formula & theory & interface energy E$_{int}$ [J/m²] \\
\hline
NbO on c-BN(001) & DFT (r2SCAN) & 0.40 \\
AuZn on a Si(111) substrate & DFT (r2SCAN) & 0.61 \\
C$_{49}$-TiSi$_{2}$ on a Cd$_{2}$SeTe(001) substrate & DFT (r2SCAN) & 0.38 \\
Tl on a 3C-SiC(100) substrate & DFT (r2SCAN) & 2.12 \\
Sc2Sb on Si(110) & DFT (r2SCAN) & 0.24 \\
Mo$_{8}$P$_{5}$ on a Si(111) substrate & DFT (r2SCAN) & 1.09 \\
PtSi on a Si(110) substrate, with Ca segregated at the interface & DFT (r2SCAN) & 0.35 \\
TaC on c-BN(001) & DFT (r2SCAN) & 3.64 \\
WIr$_{3}$ on an AlGaAs$_{2}$(110) substrate & DFT (r2SCAN) & 1.48 \\
YIn on an AlGaN$_{2}$(000$\bar{1}$) substrate & DFT (r2SCAN) & 0.60 \\
Ti$_{3}$Pt$_{5}$ on a ZnO(000$\bar{1}$) substrate & DFT (r2SCAN) & 0.42 \\
Pd2B on InP(001) & DFT (r2SCAN) & 0.46 \\
TaRu on α-Ga2O3(0001) & DFT (r2SCAN) & -0.70 \\
MgIn on an AlP(001) substrate & DFT (r2SCAN) & 0.43 \\
K on a SiGe(110) substrate & DFT (r2SCAN) & 0.31 \\
Sc$_{2}$Pt on an AlN(0001) substrate & DFT (r2SCAN) & 1.50 \\
Nb3Au2 on In2AsP(110) & DFT (r2SCAN) & 0.31 \\
V$_{3}$Rh on a SiGe(110) substrate & DFT (r2SCAN) & 0.62 \\
NiSi on a diamond(111) substrate & DFT (r2SCAN) & 3.13 \\
Ti3AlC2 on InGaP2(001) & DFT (r2SCAN) & -1.10 \\
Ru$_{2}$Si on a ZnTe(110) substrate & DFT (r2SCAN) & 1.42 \\
La$_{5}$Si$_{3}$ on a N-terminated diamond(100) substrate & DFT (r2SCAN) & 1.67 \\
Pd$_{5}$B$_{2}$ on a 6H-SiC(000$\bar{1}$) substrate & DFT (r2SCAN) & 1.31 \\
Zr$_{3}$Si$_{2}$ on a Si(111) substrate, with S segregated at the interface & DFT (r2SCAN) & 0.29 \\
Nb$_{4}$N$_{5}$ on a CdZnTe$_{2}$(001) substrate & DFT (r2SCAN) & 1.34 \\
La$_{3}$S$_{4}$ on a H-terminated diamond(100) substrate & DFT (r2SCAN) & 1.00 \\
Ti$_{2}$N on a Ga$_{2}$AsSb(110) substrate & DFT (r2SCAN) & 1.04 \\
Re on an AlAs(001) substrate & DFT (r2SCAN) & 1.71 \\
PtBi on a β-Ga$_{2}$O$_{3}$(100) substrate & DFT (r2SCAN) & 1.06 \\
NbPtSi on a c-BN(001) substrate & DFT (r2SCAN) & 4.05 \\
RhGe on an AlGaSb$_{2}$(110) substrate & DFT (r2SCAN) & 0.45 \\
LaZn$_{4}$ on an AlN(10$\bar{1}$0) substrate & DFT (r2SCAN) & 1.79 \\